First-principles data

Compound; Case; Method; Remark; Result
the reaction H2* → 2 H* on Ir(111) precovered with 1.2 (Cp) per nm²; 1.61 nm² cell; optB88-vdW//rev-vdW-DF2; "the same calculation in rev-vdW-DF2 missed its lab check on clean surfaces' barriers; the saddle is mainly another motion than the bond's breaking"; "activation energy (Ea) relative to the adsorbed reactant state 0.19 eV; transition-state energy relative to the separately adsorbed products 0.98 eV; transition-state energy relative to the gas-phase reactant 0.08 eV"
O2(ads) → 2 O(ads) on Rh(111) covered with 3.0 PF3 nm⁻²; simulation cell of 1.01 nm² in the surface plane; r2SCAN+rVV10//rev-vdW-DF2; "the same calculation in rev-vdW-DF2 missed its lab check on clean surfaces' barriers; the slab's lower magnetic state isn't used"; "activation energy (Ea) relative to the adsorbed reactant state 0.16 eV; transition-state energy relative to the separately adsorbed products 2.96 eV; transition-state destabilization relative to the clean surface, both energies referenced to the gas (positive = less stable) 0.00 eV"